{"compound": "As4 Ca3 Pd4(112) slab", "space_group": "#47", "method": "RPBE", "remark": "on (112), next to As, Ca and Pd", "energy of O2's fragments side by side in RPBE [eV]": -3.94}